Simulation summary

trigonal C2 Ti3 Zr1 (#164), neutral antisite Zr on the Ti sublattice (Zr_Ti), relative to the pure elements, supercell of 36 atoms; HSE06 hybrid DFT (remark: doubtful: it includes the strain energy of another functional's geometry); E_f 0.2 eV
trigonal Al6 Ga2 N7 P1 (#156), neutral missing N atom (V_N) (site 6 of 7), relative to the pure elements, supercell of 48 atoms; HSE06 hybrid DFT (remark: doubtful: it includes the strain energy of another functional's geometry); E_f 5.6 eV
Y2Ni4Ge3Si (P-4m2), neutral Ni vacancy (site 1 of 3), 30-atom cell, from the pure elements; SevenNet-l3i5 (machine-learned potential); E_f 0.9 eV
trigonal Ga6 Rh1 Y2 (#147), neutral N interstitial defect (N_i), relative to the pure elements, supercell of 27 atoms; r2SCAN meta-GGA; E_f 0.0 eV
tetragonal Au1 Fe1 Pd2 (#123), neutral missing Fe atom (V_Fe), relative to the pure elements, supercell of 32 atoms; r2SCAN meta-GGA (remark: doubtful: it includes the strain energy of another functional's geometry); E_f 1.2 eV
hexagonal Al1 Cu3 La2 (#194), neutral antisite Cu on the Al sublattice (Cu_Al), relative to the pure elements, supercell of 36 atoms; DFT (PBEsol); E_f 0.9 eV
W3Ag (Pm-3m), neutral W vacancy, 32-atom cell, W-rich; OFR2 (remark: doubtful: it includes the strain energy of another functional's geometry); E_f 2.4 eV
monoclinic La3 P1 Se2 (#12), neutral P self-interstitial (P_i), relative to the pure elements, supercell of 36 atoms; PET-OMat-S (machine-learned potential); E_f 1.6 eV
cubic Ag1 Cu4 In1 (#216), neutral antisite In on the Cu sublattice (In_Cu), relative to the pure elements, supercell of 24 atoms; r²SCAN+D3(BJ) (remark: doubtful); E_f 0.3 eV
tetragonal C1 Ge3 Si2 (#119), neutral missing Si atom (V_Si), relative to the pure elements, supercell of 54 atoms; r2SCAN meta-GGA; E_f 1.4 eV
TaWCr2 (P4/mmm), neutral Cr vacancy, 32-atom cell, from the pure elements; HSE06 hybrid DFT (remark: doubtful: it includes the strain energy of another functional's geometry); E_f 2.2 eV
rhombohedral Rh3 Sn1 Sr2 (#166), neutral missing Rh atom (V_Rh), relative to the pure elements, supercell of 24 atoms; r2SCAN meta-GGA; E_f 1.1 eV
orthorhombic Mg3 Pt2 Zr1 (#26), neutral C interstitial defect (C_i), relative to the pure elements, supercell of 24 atoms; optB88-vdW (remark: doubtful: it includes the strain energy of another functional's geometry); E_f 1.0 eV
orthorhombic Nb3 Pd1 Ti4 (#47), neutral missing Nb atom (V_Nb) (14-fold site), relative to the pure elements, supercell of 32 atoms; DFT (PBEsol); E_f 2.2 eV
orthorhombic Cd3 S2 Se2 Zn1 (#35), neutral missing Cd atom (V_Cd) (site 1 of 2), relative to the pure elements, supercell of 32 atoms; r2SCAN meta-GGA; E_f 4.0 eV
trigonal C1 Cs1 (#157), neutral missing Cs atom (V_Cs) (site 2 of 2), 36-site supercell, μ_C at the C-rich limit; DFT (PBEsol); E_f 3.1 eV